DFT results

According to r2SCAN+rVV10, Be4Te3Se [I-42m, no. 121] has a ΔHf of -0.56 eV atom⁻¹.